Task: estimate the r2SCAN+rVV10 result for a surface Ir atom (bonded to 9 Ir, and to Al of the adsorbate; 1.2 Å below the adsorbate-free surface's top heavy atom) beside reacted AlMe2(OiPr) (split into C4H10AlO (on Ir and O) and CH3 (on O)) on Ir(111)-(2×2) with 0.25 ML of O in fcc sites (adsorbate coverage of 0.98 per nm²) (remark: other products may be lower).
Answer: d_min(Ir–Ir) 2.66 Å, d_max(Ir–Ir) 2.74 Å and length of the Ir-Al bond to the adsorbed species 2.49 Å